Calculated properties

r2SCAN+rVV10 predicts that monoclinic HgS (C2/c) (temperature: 300) has a lattice thermal conductivity in its best direction at 300 K by the Boltzmann equation in r2SCAN of 2.71 W/(m K), a mean lattice thermal conductivity with one isotope of each element at 300 K by the Boltzmann equation in r2SCAN of 1.49 W/(m K), a share of the heat-carrying phonons' scattering that is by four-phonon collisions at 300 K by the Boltzmann equation in r2SCAN of 32.5 %, a free path beyond which half of the heat is carried at 300 K by the Boltzmann equation in r2SCAN of 5.1 nm, a lattice thermal conductivity along a at 300 K by the Boltzmann equation in r2SCAN of 1.12 W/(m K) and a lattice thermal conductivity along b at 300 K by the Boltzmann equation in r2SCAN of 0.98 W/(m K).